Computed values

According to r²SCAN+rVV10, Pm-3n Mo3Si(110) on F-43m ZnSe(110) (remark: this method failed a lab check: work of separation) has a W_sep of 2.23 J m⁻².

At the r²SCAN+rVV10 with HSE06 band edges level, a TiSi2(111) [Fddd]/HfS3(001) Schottky contact (remark: this method failed a lab check: a barrier's change between two metals on one substrate) shows an n-type Schottky barrier height of 0.22 eV and a p-type Schottky barrier height of 1.72 eV.

According to r²SCAN+rVV10 with HSE06 band edges, a Nb3Au(111)/V2O5(001) Schottky contact (remark: this method failed a lab check: a barrier's change between two metals on one substrate) has an n-type Schottky barrier height of 0.27 eV and a p-type Schottky barrier height of 2.56 eV.

According to r²SCAN with HSE06 band edges, the WGe2/Ga2AsSb(110) metal-semiconductor junction (remark: this method failed a lab check: a barrier's change between two contacts on one III–V crystal; this method failed a lab check: a barrier's change between two nitrides or other such compounds on Si or Ge) has an n-type Schottky barrier height of 0.15 eV and a p-type Schottky barrier height of 0.26 eV.

According to HSE06+SOC, the InP–InP0.6875As0.3125 heterointerface on InP(001) has a barrier height for electrons going from InP to InP0.6875As0.3125 of -0.148 eV, a barrier height for holes going from InP to InP0.6875As0.3125 of -0.216 eV, a calculated bandgap of InP of 1.384 eV and a calculated bandgap of InP0.6875As0.3125 of 1.020 eV.

According to r²SCAN+rVV10, Mg2NF(101)/V2Se9(110) has a W_sep of 0.40 J m⁻², a shortest interatomic distance across the interface of 2.02 angstrom and an interface dipole potential step ΔV of -1.79 eV.

According to r²SCAN+rVV10 with HSE06 band edges, a c-BN(100)/CaZnF4(001) junction has a barrier height for holes going from BN to CaZnF4 of 2.55 eV and a barrier height for electrons going from CaZnF4 to BN of 0.52 eV.

According to r²SCAN+rVV10, Ir3Si(110)/MnPt(110) has a W_sep of 5.21 J m⁻², a shortest interatomic distance across the interface of 2.54 angstrom and a ΔΦ (Ir3Si relative to MnPt) of 0.76 eV.

According to r²SCAN+rVV10, MgCu2(100)/SiO2(001) [I-42d] has a shortest interatomic distance across the interface of 1.96 angstrom and an interface dipole potential step ΔV of -2.12 eV.

According to r²SCAN+rVV10 with HSE06 band edges, Ni(001) on top of Mg-terminated KMgF3(001) has an n-type Schottky barrier height of 4.45 eV.

At the r²SCAN+rVV10 level, a MoSeTe/MoTeS heterobilayer (remark: unreliable, as it has next to no gap) shows an interface binding energy of 18.22 meV Å⁻², an interlayer distance d of 3.588 angstrom and a potential step due to the interface dipole of -0.223 eV.

At the r²SCAN+rVV10 with HSE06 band edges level, a CaCd2As2(0001)/WSe2(0001) junction shows a barrier height for holes going from CaCd2As2 to WSe2 of 1.07 eV and a barrier height for electrons going from WSe2 to CaCd2As2 of 0.56 eV.

According to r²SCAN with HSE06 band edges, YB12 on AlN(000-1) (remark: this method failed its lab check) has an n-type Schottky barrier height of 1.31 eV and a p-type Schottky barrier height of 4.29 eV.

At the r²SCAN level, V2H on ZnO(000-1) shows an energy per unit interface area of -1.95 J m⁻².

According to r²SCAN+rVV10, the 1L PtS2/Tl(10-10) interface has a work per unit area to rigidly separate the interface of 0.565 J m⁻², a monolayer–substrate separation of 2.639 angstrom, a WF of the contact of 3.665 eV and a vacuum level shift on adding the 2D layer of 1.293 eV.

According to r²SCAN with hybrid band edges, amorphous Al0.7B0.3O1.5 on GaN (remark: a learned potential made the glass) has a valence band offset (barrier for holes) of 1.656 eV.

According to r²SCAN+rVV10 with HSE06 band edges, Fm-3m CaS(100) on P42/mnm GeO2(100) has a barrier height for holes going from CaS to GeO2 of 3.44 eV and a barrier height for electrons going from GeO2 to CaS of 3.08 eV.

At the r²SCAN+rVV10 level, Ta2Se3(10-1)/LaPb3(110) shows a W_sep of 1.02 J m⁻², a shortest interatomic distance across the interface of 3.02 angstrom and a ΔΦ (Ta2Se3 relative to LaPb3) of 1.27 eV.

According to r²SCAN+rVV10, P-1 CaGe2O5(10-1) on Pca21 HfO2(100) has a W_sep of 2.27 J m⁻², a shortest interatomic distance across the interface of 1.86 angstrom and an interface dipole potential step ΔV of -2.02 eV.

At the r²SCAN with HSE06 band edges level, the Ni5Ga3/AlGaN2(000-1) metal-semiconductor junction (remark: this method failed its lab check) shows an n-type Schottky barrier height of 2.07 eV and a p-type Schottky barrier height of 2.12 eV.

At the r²SCAN+rVV10 level, KF(100)/InGaAs2(001) [zincblende (100)] shows a W_sep of 0.37 J m⁻², a shortest interatomic distance across the interface of 1.94 angstrom and an interface dipole potential step ΔV of -1.52 eV.

At the HSE06+SOC level, the Ga0.1875In0.8125As–InAs heterointerface on GaP0.1875Sb0.8125(001) shows a barrier height for electrons going from Ga0.1875In0.8125As to InAs of -0.038 eV, a barrier height for holes going from Ga0.1875In0.8125As to InAs of -0.048 eV, a calculated bandgap of Ga0.1875In0.8125As of 0.402 eV and a calculated bandgap of InAs of 0.315 eV.

At the r²SCAN+rVV10 with HSE06 band edges level, F-43m GaAs(100) on F-43m BN(100) shows a barrier height for holes going from GaAs to BN of 2.89 eV and a barrier height for electrons going from BN to GaAs of -1.60 eV.

At the r²SCAN with HSE06 band edges level, the LaRh3/ZnO(10-10) metal-semiconductor junction (remark: this method failed its lab check) shows an n-type Schottky barrier height of -0.39 eV and a p-type Schottky barrier height of 2.89 eV.